Formula & Space group & System & Method & Result & measured \\
\hline
Zn2SSe & P3m1 & - & r²SCAN & a-axis length 3.901 Å; c 6.409 Å & - \\
In$_{4}$AsN$_{3}$ & P-43m & P dopant on a N site, on 1 of 12 sublattice sites & GGA-PBE & a-axis length 5.388 Å; ⟨d⟩ from the doped site to its 4 NNs 2.568 Å; relative change in mean atomic volume 3.026 % & - \\
MoSeTe & P-6m2 & Sb substituting for Te, 1 in 8 & rev-vdW-DF2 & a-axis length 3.387 Å; c 13.65 Å; ⟨d⟩ from the doped site to its 3 NNs 2.788 Å; relative change in mean atomic volume -0.823 % & - \\
La$_{4}$HfZr$_{3}$O$_{14}$ & R-3m & - & r²SCAN & a-axis length 7.638 Å; c 18.72 Å & - \\
marcasite FeTe2 & Pnnm & - & r²SCAN & a-axis length 5.246 Å; b lattice parameter 6.246 Å; c 3.880 Å & a = 5.26 Å (ε, oP6, on the paper's own axes) \\
TiSnS$_{3}$Se & P3m1 & Sb dopant on a Se site, on 1 of 4 sublattice sites & PBE+D3(BJ) & a-axis length 3.555 Å; c 11.87 Å; ⟨d⟩ from the doped site to its 3 NNs 2.888 Å; relative change in mean atomic volume 1.340 % & - \\
Sc$_{2}$GaN$_{3}$ & Immm & - & GGA-PBE & a-axis length 3.143 Å; b lattice parameter 4.515 Å; c 9.324 Å & - \\
NiTe & - & (11-20) surface slab, ~8 Å thick & GGA-PBEsol & a-axis length 5.180 Å; b lattice parameter 6.880 Å; mean nearest-neighbor separation 2.507 Å; vertical distance between the top and bottom atoms 6.044 Å & - \\